{"compound": "K2Rh2USe6", "space_group": "C2/m", "method": "r²SCAN+rVV10", "U 5f-band center vs. VBM (occupied states) [eV]": -0.49, "Se 4p electron count per atom (filled states)": 4.5, "Se 4p-band center vs. VBM (occupied states) [eV]": -3.11}
{"compound": "Na4P4O8N4H4·2H2O", "space_group": "C2/c", "method": "HSE", "calculated minimum direct band gap [eV]": 6.43, "calculated band gap including spin-orbit coupling [eV]": 6.43}